Relaxed structures from a DFT study of an O vacancy near the interface of amorphous SiO2 on β-Ga2O3(010)

They can include metastable forms and reference structures, such as a clean host or a free molecule. Learned potentials proposed many of the starting structures, and made any amorphous part.

A periodic cell (Ga64O175Si40, charge +2), relaxed in r2SCAN:
279
Lattice="12.2476 0 0 -2.7362 11.2917 0 0 0 24.9266" pbc="T T T"
O 1.226 3.074 0.167
O 9.945 2.729 0.436
O 8.753 5.104 0.351
Ga 6.739 5.108 0.538
Ga 9.757 6.723 0.502
O 7.651 10.488 0.545
Ga 0.232 4.545 0.563
Ga 4.139 0.909 0.665
O 6.119 1.342 0.809
O 5.27 4.173 0.776
O 4.598 7.033 0.796
O 8.384 8.056 0.782
O 3.966 9.606 0.798
O 1.108 6.12 0.896
Ga -2.1 11.161 0.948
O 2.249 0.658 0.994
O 0.527 8.828 1.039
Ga 5.556 10.372 0.986
Ga 2.87 6.431 1.21
O -0.738 4.159 2.15
O -1.52 6.831 2.071
O 0.004 1.181 2.22
Ga 0.394 7.46 2.234
Ga 2.885 9.553 2.227
O -2.23 9.791 2.198
Ga 9.732 3.432 2.344
Ga 4.445 3.851 2.293
O 6.936 5.924 2.286
O 1.79 10.979 2.349
Ga 7.082 1.557 2.392
Ga 1.861 1.818 2.388
O 3.771 2.146 2.36
O 7.814 3.255 2.364
Ga 5.655 7.228 2.398
O 6.32 8.956 2.366
O 8.351 0.213 2.5
O 3.144 5.151 2.5
O 2.429 7.725 2.521
Ga 8.259 9.104 2.469
Ga 11.221 0.914 3.674
Ga 0.263 4.338 3.708
Ga 7.217 4.599 3.741
O 9.231 4.839 3.744
Ga 9.858 6.593 3.708
Ga -1.088 9.975 3.716
O 10.003 2.278 3.782
O 1.522 3.011 3.796
O 0.847 6.092 3.843
O 0.035 8.543 3.806
O 3.945 9.667 3.846
O 2.268 0.442 3.873
Ga 4.278 0.713 3.861
O 6.096 1.342 3.916
O 5.395 4.03 3.888
O 4.71 6.952 3.924
O 8.583 7.914 3.857
Ga 5.764 10.243 3.927
O 7.814 10.465 3.86
Ga 2.854 6.356 3.994
O -0.046 1.138 5.232
Ga 1.776 1.762 5.294
O 7.726 3.226 5.34
Ga 9.695 3.478 5.283
O -0.715 4.073 5.256
O 7.006 5.743 5.341
O -1.47 6.761 5.299
Ga 0.352 7.401 5.35
O -2.064 9.752 5.318
Ga 7.108 1.476 5.427
O 3.749 2.013 5.39
Ga 4.369 3.784 5.404
O 3.11 5.129 5.449
Ga 5.759 7.082 5.425
O 2.341 7.657 5.432
O 6.331 8.87 5.383
Ga 8.348 9.131 5.362
Ga 2.961 9.426 5.363
O 1.709 10.768 5.404
O 8.329 0.103 5.454
Ga 11.156 0.89 6.678
O 9.931 2.235 6.76
O 1.532 2.917 6.809
Ga 0.312 4.284 6.756
Ga 7.191 4.518 6.828
O 9.206 4.755 6.798
Ga 9.767 6.526 6.813
O 8.568 7.912 6.834
O 2.268 0.398 6.921
Ga 4.235 0.646 6.909
O 6.063 1.214 6.933
O 0.875 6.037 6.895
O 4.741 6.881 6.949
O 0.1 8.519 6.925
O 3.932 9.604 6.942
Ga -1.078 9.915 6.875
Ga 5.798 10.144 6.89
O 7.824 10.426 6.871
O 5.345 3.945 6.971
Ga 2.876 6.3 6.959
O -0.078 1.024 8.231
Ga 9.715 3.43 8.228
Ga 1.736 1.725 8.271
O 7.71 3.117 8.316
O -0.68 3.976 8.272
Ga 8.349 9.07 8.324
O 8.358 0.073 8.438
O 7.072 5.701 8.375
O -1.504 6.638 8.374
Ga 0.313 7.281 8.429
O 2.296 7.622 8.443
O 6.334 8.821 8.389
O -2.074 9.691 8.427
Ga 7.056 1.384 8.46
O 3.71 2.017 8.511
O 3.099 5.1 8.481
Ga 5.79 7.018 8.468
Ga 2.89 9.389 8.454
O 1.654 10.761 8.519
Ga 4.411 3.804 8.589
Ga 10.949 0.745 9.516
O 9.296 4.613 9.722
O 10.02 2.199 9.758
Ga 0.279 4.188 9.796
Ga 7.324 4.378 9.84
O 8.619 7.88 9.813
Ga 5.746 10.077 9.83
O 1.319 2.675 9.858
O 0.868 5.912 9.95
Ga 9.754 6.421 9.903
O 7.795 10.36 9.863
Ga 4.185 0.721 9.983
O 6.036 1.211 9.999
Ga 2.854 6.342 9.958
O 4.747 6.942 9.966
O 3.902 9.634 9.971
Ga -1.157 9.742 10.032
O 2.18 0.212 10.126
O 5.47 4.139 10.086
O -0.197 8.207 10.068
Ga 9.707 3.314 11.243
O 7.832 3.15 11.254
Ga 5.298 5.826 11.326
O 7.21 5.789 11.316
O 2.347 7.585 11.328
Ga 8.162 8.851 11.32
Ga 1.742 1.644 11.372
O 3.613 1.863 11.437
O -0.631 3.869 11.402
O 3.488 5.167 11.401
O 6.3 9.072 11.428
O 8.227 0.077 11.49
Ga 7.071 1.523 11.515
O 9.822 9.87 11.504
Ga 3.085 9.215 11.6
O 9.829 6.086 11.72
Ga 0.551 7.185 11.651
O 1.639 10.359 11.857
Ga 3.543 3.545 12.077
Si 8.369 6.283 12.413
O 0.039 1.018 12.517
O 1.717 3.268 12.492
Si 5.627 10.095 12.546
O 9.863 2.208 12.705
Si 0.342 4.192 12.734
O -0.118 8.513 12.726
O 0.577 5.74 12.831
O 8.172 7.81 12.818
O 5.987 1.401 12.944
Si -2.151 10.743 12.857
O 4.217 9.519 12.987
Si 0.613 9.892 13.046
O -0.587 11.057 13.049
O 5.188 6.268 13.144
Si 11.17 1.946 13.55
O 4.778 3.706 13.646
O 8.312 5.299 13.72
O 6.659 10.411 13.73
O -0.354 3.339 13.941
Si 5.782 2.38 14.144
O 9.28 10.125 14.071
Si 4.706 5.305 14.284
O 1.218 9.819 14.542
O 7.195 3.058 14.591
Si 7.892 10.675 14.73
O 10.889 0.99 14.82
Si 7.596 4.558 14.902
O 3.262 5.382 14.966
O 5.067 1.733 15.4
O 6.031 5.29 15.373
O 1.464 7.342 15.638
Si 1.348 8.962 15.905
O 7.651 9.953 16.119
Si 2.488 6.198 16.179
O 8.124 4.921 16.385
O 7.172 7.386 16.534
O 2.726 9.408 16.614
O 5.228 9.146 16.709
Si 6.869 5.869 16.84
O 3.766 6.965 16.845
Si 4.636 1.972 16.934
O 3.091 1.536 17.008
Si 6.782 8.906 16.969
O 0.186 9.332 16.966
O 1.746 5.139 17.171
O 4.816 3.554 17.318
Si 3.875 8.533 17.309
O 5.557 1.127 17.956
O 6.188 5.513 18.22
O 0.802 1.845 18.306
Si 2.332 1.379 18.432
O 10.508 2.08 18.362
O 7.95 1.994 18.491
O 7.025 9.006 18.531
O 8.804 10.921 18.542
Si 0.015 9.623 18.561
Si 5.275 4.251 18.732
O -0.504 5.32 18.711
Si 1.109 5.405 18.675
Si 11.727 1.195 18.939
O 1.592 6.921 18.929
O 3.739 8.514 18.919
O -0.405 11.138 18.868
O -1.163 8.651 19.051
Si 6.51 1.663 19.165
Si 9.25 2.643 19.206
O 9.395 4.252 19.296
O 1.352 9.403 19.445
O 3.117 2.314 19.483
Si 7.894 9.951 19.49
O 6.031 3.154 19.631
O 4.076 4.78 19.65
Si 2.337 8.142 19.668
Si 10.573 5.23 19.84
O 1.6 4.41 19.86
O 9.858 6.645 20.089
Si 2.998 3.718 20.297
Si 10.183 8.202 20.295
O 6.462 0.628 20.384
O 8.789 8.981 20.379
O 6.935 10.821 20.441
O 11.652 1.209 20.572
O 9.232 2.105 20.732
Si 10.169 0.878 21.228
O 2.554 7.719 21.191
O -0.985 4.808 21.254
O -1.342 8.56 21.694
Si 5.754 0.316 21.823
O 4.256 0.909 21.804
O 3.273 3.384 21.847
O 3.18 10.03 22.122
Si 2.817 8.523 22.569
Si 11.142 4.204 22.736
O 10.068 0.661 22.77
Si 3.474 1.991 22.756
O -0.206 2.869 22.84
O 6.576 1.126 22.95
O 9.556 3.837 22.93
O 1.95 1.443 22.971
Si -1.87 8.703 23.205
O 4.071 7.71 23.251
O 8.826 9.287 23.354
O 1.498 8.401 23.497
Si 0.793 2.094 23.852
O 10.339 7.254 23.856
O -0.889 9.711 24.015
O -0.793 5.027 24.089
O 6.396 6.276 24.06
O 4.129 2.204 24.184
Si 5.298 7.425 24.233
O 7.506 3.119 24.346
O 6.216 8.818 24.299
Si 7.03 1.542 24.399
Si 9.009 3.715 24.417
O 1.547 10.776 24.445
O -0.118 0.848 24.474
Ga 10.23 0.949 24.513
Si 0.701 9.443 24.502
Si 7.804 9.095 24.567
O 8.355 0.639 24.792

A periodic cell (Ga64O175Si40, charge +1, net moment 1 μB), relaxed in r2SCAN:
279
Lattice="12.2476 0 0 -2.7362 11.2917 0 0 0 24.9266" pbc="T T T"
O 1.219 3.075 0.139
O 9.956 2.734 0.414
O 8.77 5.103 0.357
Ga 0.243 4.564 0.525
O 7.651 10.496 0.537
Ga 6.752 5.107 0.559
Ga 9.732 6.745 0.569
Ga 4.135 0.905 0.672
O 6.124 1.352 0.799
O 5.28 4.171 0.767
O 4.61 7.044 0.791
O 8.372 8.07 0.809
O 3.977 9.621 0.791
O 1.11 6.133 0.898
O 2.231 0.666 0.984
O 0.471 8.835 1.044
Ga 5.567 10.384 0.993
Ga -2.133 11.192 0.992
Ga 2.871 6.46 1.204
O -0.739 4.186 2.113
O -1.525 6.85 2.113
O -0.011 1.207 2.242
Ga 2.903 9.582 2.228
O -2.236 9.803 2.211
O 3.769 2.163 2.334
O 7.821 3.281 2.339
Ga 9.738 3.46 2.342
Ga 4.448 3.869 2.286
O 6.944 5.942 2.286
Ga 0.394 7.475 2.253
O 1.79 10.998 2.339
Ga 7.095 1.581 2.378
Ga 1.861 1.836 2.378
Ga 5.661 7.245 2.402
O 6.32 8.976 2.365
O 8.358 0.234 2.493
O 3.159 5.181 2.491
O 2.43 7.756 2.505
Ga 8.255 9.126 2.499
Ga 11.22 0.945 3.717
Ga 0.26 4.367 3.681
O 9.231 4.864 3.737
Ga 9.852 6.618 3.749
Ga -1.087 9.993 3.732
O 10.002 2.311 3.778
O 1.518 3.038 3.766
Ga 7.224 4.615 3.756
O 0.849 6.119 3.827
O 0.039 8.566 3.819
O 3.951 9.691 3.837
O 2.262 0.464 3.853
Ga 4.284 0.742 3.853
O 6.105 1.368 3.894
O 5.398 4.054 3.876
O 4.716 6.981 3.925
O 8.577 7.938 3.883
Ga 5.77 10.268 3.935
O 7.813 10.492 3.863
Ga 2.859 6.384 3.992
O -0.714 4.111 5.229
O -0.056 1.169 5.27
Ga 1.77 1.782 5.273
O 3.755 2.044 5.346
O 7.728 3.259 5.318
Ga 9.701 3.507 5.293
O 7.011 5.772 5.338
O -1.469 6.788 5.326
O -2.059 9.779 5.329
O 8.324 0.129 5.443
Ga 7.116 1.507 5.41
Ga 4.373 3.811 5.398
O 3.126 5.168 5.442
Ga 5.765 7.112 5.433
Ga 0.352 7.43 5.371
O 2.342 7.684 5.418
O 6.332 8.899 5.38
Ga 8.35 9.166 5.394
Ga 2.963 9.45 5.356
O 1.716 10.794 5.377
O 9.926 2.256 6.742
O 1.567 2.992 6.74
Ga 0.309 4.325 6.735
Ga 11.167 0.923 6.766
Ga 7.205 4.551 6.836
O 9.208 4.778 6.797
Ga 9.756 6.554 6.841
O 2.288 0.438 6.872
Ga 4.246 0.665 6.89
O 6.058 1.258 6.9
O 0.88 6.076 6.884
O 8.572 7.953 6.861
O 0.105 8.558 6.932
O 3.934 9.615 6.923
Ga -1.073 9.959 6.893
Ga 5.795 10.176 6.897
O 7.825 10.458 6.865
O 5.354 3.982 6.957
Ga 2.888 6.338 6.961
O 4.756 6.913 6.957
O -0.005 1.093 8.236
Ga 1.761 1.81 8.197
Ga 9.729 3.386 8.25
O -0.68 3.998 8.245
O 7.706 3.138 8.303
O 8.285 0.086 8.403
Ga 7.028 1.415 8.445
O 7.085 5.736 8.377
O -1.493 6.66 8.387
Ga 0.317 7.328 8.444
O 2.307 7.655 8.441
O 6.34 8.865 8.395
Ga 8.347 9.153 8.352
O -2.06 9.722 8.439
O 3.735 2.043 8.455
O 3.113 5.135 8.464
Ga 5.809 7.064 8.484
Ga 2.926 9.421 8.463
O 1.683 10.787 8.485
Ga 4.417 3.835 8.574
O 10.046 2.122 9.715
O 9.308 4.607 9.721
Ga 11.349 0.842 9.843
O 1.48 2.854 9.757
Ga 0.271 4.232 9.772
Ga 7.347 4.393 9.836
O 8.636 7.917 9.815
Ga 5.805 10.182 9.834
O 7.829 10.442 9.846
O 0.863 5.952 9.937
Ga 9.742 6.431 9.9
Ga 4.157 0.75 9.95
O 6.006 1.236 9.983
Ga 2.86 6.356 9.954
O 4.753 6.943 9.971
O 3.933 9.659 9.981
O 2.227 0.207 10.064
O 5.487 4.151 10.065
O -0.182 8.245 10.084
Ga -1.164 9.763 10.062
Ga 1.612 1.66 11.217
O 7.834 3.134 11.235
Ga 9.713 3.206 11.199
Ga 5.296 5.792 11.304
O 7.215 5.792 11.306
O 2.361 7.579 11.333
Ga 8.175 8.915 11.306
O 3.528 1.845 11.409
O -0.654 3.856 11.365
O 3.48 5.144 11.381
O 6.314 9.119 11.414
O 8.21 0.102 11.509
Ga 7.038 1.528 11.499
Ga 0.557 7.182 11.648
Ga 3.096 9.217 11.594
O 9.841 9.902 11.574
O 9.835 6.14 11.714
O 1.638 10.324 11.898
Ga 3.451 3.516 12.046
Si 8.37 6.318 12.394
O 1.642 3.239 12.458
Si 5.628 10.105 12.547
O 9.858 2.182 12.722
Si 0.287 4.176 12.72
O 0.03 1.004 12.751
O 0.559 5.718 12.808
O 8.15 7.84 12.796
O -0.1 8.463 12.772
O 5.938 1.393 12.915
O 4.227 9.507 12.99
Si -2.146 10.745 12.964
O 5.177 6.238 13.124
Si 0.619 9.852 13.083
O -0.576 10.997 13.146
Si 11.135 1.936 13.626
O 4.724 3.68 13.636
O 8.302 5.331 13.707
O 6.647 10.415 13.746
O -0.419 3.369 13.955
Si 5.745 2.373 14.113
O 9.26 10.111 14.164
Si 4.679 5.277 14.255
O 7.166 3.062 14.53
O 1.248 9.774 14.577
Si 7.859 10.682 14.773
O 10.799 1.003 14.912
Si 7.579 4.555 14.857
O 3.245 5.368 14.959
O 5.074 1.711 15.389
O 6.003 5.266 15.353
O 1.449 7.299 15.669
Si 1.337 8.919 15.932
Si 2.483 6.16 16.185
O 7.595 9.946 16.156
O 8.098 4.893 16.354
O 7.136 7.358 16.518
O 2.697 9.357 16.682
Si 6.84 5.836 16.809
O 5.199 9.117 16.771
Si 4.632 1.932 16.917
O 3.755 6.92 16.872
O 3.091 1.481 16.999
Si 6.758 8.87 16.988
O 0.16 9.282 16.982
O 1.752 5.091 17.176
O 4.797 3.513 17.308
Si 3.854 8.481 17.356
O 5.549 1.089 17.945
O 6.174 5.476 18.199
O 0.801 1.787 18.297
Si 2.334 1.328 18.424
O 10.506 2.001 18.356
O 7.949 1.923 18.491
O 7.038 8.931 18.549
Si -0.003 9.574 18.574
O 8.82 10.849 18.553
Si 5.266 4.213 18.714
O -0.514 5.264 18.674
Si 1.099 5.352 18.67
Si 11.733 1.128 18.934
O -0.406 11.094 18.88
O 1.569 6.864 18.96
O 3.722 8.447 18.966
O -1.184 8.608 19.067
Si 6.5 1.621 19.155
Si 9.251 2.575 19.194
O 9.387 4.186 19.255
O 3.116 2.268 19.473
O 1.33 9.347 19.465
Si 7.898 9.889 19.5
O 6.034 3.12 19.61
O 4.068 4.737 19.638
Si 2.31 8.087 19.7
Si 10.559 5.17 19.797
O 1.588 4.352 19.852
O 9.831 6.579 20.046
Si 2.993 3.673 20.285
Si 10.164 8.128 20.301
O 6.445 0.595 20.382
O 8.782 8.926 20.411
O 6.936 10.777 20.434
O 11.661 1.154 20.567
O 9.244 2.062 20.729
Si 10.177 0.83 21.225
O -0.986 4.743 21.199
O 2.522 7.681 21.227
O -1.353 8.431 21.704
Si 5.748 0.288 21.828
O 4.247 0.873 21.809
O 3.274 3.349 21.834
O 3.184 10.003 22.128
Si 2.833 8.496 22.59
Si 11.161 4.176 22.698
O 10.073 0.604 22.765
Si 3.468 1.963 22.754
O -0.234 2.81 22.818
O 6.57 1.116 22.942
O 9.567 3.861 22.926
O 1.942 1.423 22.963
O 4.108 7.688 23.233
Si -1.849 8.655 23.218
O 8.851 9.255 23.368
O 1.548 8.372 23.558
Si 0.786 2.076 23.844
O 10.364 7.238 23.933
O -0.844 9.693 23.939
O -0.69 5.037 23.99
O 6.424 6.271 24.07
O 4.123 2.191 24.178
Si 5.325 7.418 24.233
O 7.514 3.119 24.322
O 6.233 8.815 24.286
Si 7.032 1.544 24.389
Si 9.013 3.72 24.409
O -0.123 0.839 24.481
Ga 10.228 0.953 24.501
Si 0.707 9.433 24.51
O 1.553 10.768 24.456
Si 7.814 9.099 24.573
O 8.357 0.644 24.779

A periodic cell (Ga64O175Si40, charge +1, net moment 1 μB), relaxed in r2SCAN:
279
Lattice="12.2476 0 0 -2.7362 11.2917 0 0 0 24.9266" pbc="T T T"
O 1.234 3.132 0.159
O 8.756 5.147 0.338
Ga 6.682 4.975 0.431
O 9.945 2.717 0.457
Ga 9.8 6.728 0.463
O 7.62 10.484 0.496
O 5.06 4.146 0.645
Ga 0.201 4.557 0.612
Ga 4.144 0.855 0.848
O 4.579 7.028 0.765
O 8.404 8.045 0.759
O 3.966 9.652 0.784
O 6.109 1.374 0.859
O 1.092 6.141 0.854
O 2.223 0.683 1.012
O 0.583 8.861 0.987
Ga 5.585 10.362 0.998
Ga -2.139 11.193 0.986
Ga 2.854 6.427 1.192
O -1.493 6.826 2.044
O -0.727 4.13 2.192
O 6.79 5.755 2.181
Ga 0.399 7.486 2.204
Ga 2.916 9.53 2.242
O -2.231 9.771 2.176
O -0.018 1.157 2.291
Ga 4.403 3.825 2.302
O 6.327 8.907 2.327
O 3.765 2.116 2.367
O 7.811 3.206 2.365
Ga 9.74 3.403 2.394
Ga 5.653 7.18 2.371
O 1.8 10.957 2.398
O 8.365 0.169 2.519
Ga 7.104 1.508 2.455
Ga 1.845 1.764 2.481
O 3.137 5.142 2.475
O 2.427 7.716 2.499
Ga 8.266 9.067 2.474
O 9.217 4.824 3.7
Ga 9.877 6.561 3.69
Ga -1.104 9.932 3.722
Ga 11.217 0.879 3.779
O 10 2.249 3.824
Ga 0.271 4.31 3.761
Ga 7.217 4.531 3.758
O 0.86 6.062 3.828
O 8.572 7.856 3.832
O 0.038 8.517 3.782
O 3.947 9.635 3.847
O 2.262 0.396 3.889
O 1.524 2.973 3.851
O 5.381 3.968 3.859
O 4.718 6.921 3.904
O 7.815 10.418 3.853
Ga 4.287 0.663 3.958
O 6.103 1.291 3.955
Ga 2.857 6.332 4.004
Ga 5.774 10.193 3.962
O -0.065 1.084 5.338
O 7.733 3.184 5.325
O -0.715 4.04 5.289
O 6.988 5.686 5.313
O -1.472 6.725 5.284
O -2.074 9.696 5.301
Ga 1.766 1.697 5.372
O 3.744 1.974 5.381
Ga 9.706 3.425 5.357
Ga 4.373 3.738 5.418
O 3.132 5.1 5.437
Ga 5.756 7.04 5.431
Ga 0.356 7.347 5.356
O 2.341 7.621 5.406
O 6.331 8.827 5.361
Ga 8.336 9.085 5.383
Ga 2.962 9.383 5.376
O 1.711 10.723 5.437
O 8.33 0.059 5.464
Ga 7.12 1.436 5.476
O 9.94 2.18 6.803
O 1.534 2.872 6.842
Ga 0.308 4.232 6.812
O 9.201 4.713 6.791
Ga 9.755 6.488 6.813
O 8.552 7.874 6.83
O 2.266 0.347 6.897
Ga 11.182 0.845 6.865
O 6.055 1.181 6.948
Ga 7.197 4.482 6.855
O 0.88 5.99 6.876
O 0.105 8.473 6.902
O 3.94 9.545 6.926
Ga -1.081 9.862 6.867
Ga 5.789 10.118 6.935
O 7.818 10.383 6.873
Ga 4.239 0.592 6.991
O 5.35 3.903 6.97
Ga 2.893 6.248 6.985
O 4.755 6.84 6.953
Ga 1.767 1.671 8.323
O 7.71 3.074 8.308
Ga 9.716 3.314 8.31
O -0.703 3.939 8.305
O 8.282 0.036 8.43
O -0.036 0.985 8.384
O 7.084 5.681 8.361
O -1.512 6.622 8.364
Ga 0.326 7.236 8.438
O 2.316 7.566 8.422
O 6.303 8.804 8.397
Ga 8.311 9.067 8.351
O -2.086 9.624 8.397
Ga 7.016 1.36 8.505
O 3.733 1.951 8.488
O 3.111 5.051 8.47
Ga 5.792 6.991 8.503
Ga 2.924 9.329 8.461
O 1.684 10.691 8.526
Ga 4.406 3.741 8.614
O 9.3 4.559 9.732
O 10.05 2.075 9.803
O 1.417 2.778 9.822
O 8.508 7.803 9.769
Ga 11.238 0.733 9.937
Ga 0.234 4.171 9.851
Ga 7.344 4.367 9.858
O 0.852 5.887 9.927
Ga 9.705 6.386 9.871
Ga 5.778 10.132 9.877
O 7.787 10.348 9.867
O 2.226 0.184 9.99
O 5.977 1.178 10.022
Ga 2.853 6.261 9.987
O 4.747 6.863 9.992
O -0.132 8.205 10.034
O 3.923 9.583 9.975
Ga -1.136 9.699 9.98
Ga 4.169 0.599 10.086
O 5.5 4.11 10.058
O 7.821 3.089 11.208
Ga 1.721 1.664 11.281
Ga 9.691 3.168 11.275
O 7.232 5.724 11.344
O 2.33 7.54 11.322
Ga 8.105 8.732 11.328
O -0.698 3.803 11.431
O 3.453 5.035 11.361
Ga 5.287 5.714 11.352
O 9.851 9.602 11.449
O 8.145 0.098 11.479
O 3.551 1.878 11.462
O 6.285 9.134 11.523
O 0.031 0.845 11.582
Ga 6.978 1.534 11.551
Ga 3.031 9.187 11.565
O 9.863 6.18 11.671
Ga 0.529 7.144 11.655
O 1.568 10.4 11.751
Ga 3.385 3.516 12.267
Si 8.416 6.218 12.446
Si -2.298 10.818 12.527
O 1.559 3.154 12.624
Si 5.523 10.154 12.586
O -0.069 8.513 12.714
O 9.777 2.218 12.828
Si 0.198 4.128 12.815
O 0.538 5.672 12.783
O 8.13 7.738 12.852
O -0.74 11.073 12.901
O 5.89 1.474 12.966
O 4.103 9.549 12.969
Si 0.522 9.963 12.974
O 5.117 6.243 13.108
O 4.661 3.725 13.725
O 8.502 5.2 13.688
O 8.977 10.64 13.756
O 6.362 10.63 13.854
O -0.597 3.541 14.102
Si 5.766 2.476 14.176
Si 10.268 2.662 14.297
Si 4.652 5.366 14.335
O 1.127 9.983 14.478
O 7.153 3.144 14.568
Si 7.687 10.974 14.703
O 3.105 5.484 14.845
Si 8.465 4.069 14.853
O 10.497 1.25 15.123
O 5.1 1.754 15.433
O 5.708 5.431 15.529
O 1.384 7.486 15.579
Si 1.357 9.112 15.827
O 7.717 9.953 15.942
Si 2.393 6.297 16.075
O 8.161 4.834 16.266
O 7.318 7.336 16.399
O 2.796 9.508 16.453
Si 6.886 5.795 16.582
O 5.311 9.065 16.558
O 3.654 7.026 16.79
Si 6.89 8.845 16.776
Si 4.681 2.002 16.956
O 0.261 9.517 16.956
O 3.143 1.536 17.067
O 1.654 5.266 17.118
Si 3.912 8.584 17.162
O 4.803 3.568 17.365
O 5.617 1.165 17.983
O 6.341 5.516 18.096
O 0.862 1.945 18.35
O 10.583 2.218 18.397
O 7.121 9.036 18.351
O 8.819 11.031 18.423
Si 2.38 1.444 18.484
O 8.027 2.027 18.51
Si 0.073 9.73 18.552
Si 5.394 4.343 18.676
Si 1.132 5.516 18.655
O -0.476 5.386 18.781
O 3.78 8.626 18.785
Si 11.775 1.268 18.92
O 1.605 7.03 18.933
O -1.059 8.689 19.026
O -0.411 11.209 18.958
Si 6.57 1.74 19.163
Si 9.298 2.71 19.239
Si 7.923 10.006 19.326
O 9.407 4.317 19.377
O 1.428 9.532 19.417
O 3.165 2.383 19.54
O 6.115 3.234 19.618
O 4.204 4.867 19.641
Si 2.411 8.262 19.581
O 1.7 4.532 19.828
Si 10.586 5.306 19.883
O 9.889 6.729 20.114
Si 10.226 8.291 20.242
Si 3.096 3.837 20.26
O 8.85 9.098 20.26
O 6.946 10.843 20.311
O 6.514 0.729 20.416
O 11.694 1.181 20.558
O 9.297 2.122 20.752
O 2.673 7.882 21.117
Si 10.197 0.841 21.177
O -1.002 4.879 21.321
O -1.333 8.654 21.663
Si 5.819 0.425 21.844
O 3.337 3.509 21.849
O 4.306 1.006 21.854
O 3.271 10.155 22.195
Si 2.875 8.625 22.527
O 10.085 0.566 22.723
Si 3.499 2.118 22.722
O -0.208 2.892 22.845
Si 11.1 4.203 22.76
O 9.522 3.775 22.945
O 6.593 1.278 22.98
O 2.005 1.55 23.007
O 4.064 7.741 23.235
Si -1.838 8.751 23.178
O 8.845 9.286 23.345
O 1.526 8.533 23.423
O 10.435 7.308 23.848
Si 0.796 2.14 23.871
O 6.312 6.176 23.999
O -0.867 9.782 23.979
O 4.186 2.261 24.219
O -0.91 4.979 24.169
Si 5.287 7.388 24.198
O 6.243 8.746 24.26
O 1.534 10.893 24.449
O -0.114 0.885 24.485
Ga 10.222 0.945 24.453
Si 7.031 1.588 24.458
O 7.485 3.2 24.462
Si 9.044 3.745 24.464
Si 7.813 9.077 24.546
Si 0.711 9.516 24.463
O 8.349 0.675 24.803
